First-principles data

Within transition-state theory on rev-vdW-DF2//r2SCAN+rVV10 (no better than guessing on published processes), the initial uptake of MoCl5 after the inhibitor 3-hexyne (100 Pa; a layer with a one-molecule gap in each cell wherever it stays) on pair of bare Mo(110) and, as its reference, amorphous HfO2 with 6.7 OH/nm² (precursor pressure of 10 Pa) (remark: this method missed its lab check on sticking probabilities; first steps on ideal surfaces, not a film's selectivity; one patch of a glass that a learned potential made; this approach missed its lab check on selectivity; uptake on HfO2 may be too high; uptake on Mo(110) may be too high) is found to have a log10(R_Mo(110)/R_HfO2) for uptake at 250 °C of 0.0, a log10(R_Mo(110)/R_HfO2) for uptake at 400 °C of 0.0 and a log10(R_Mo(110)/R_HfO2) for uptake at 550 °C of 0.0.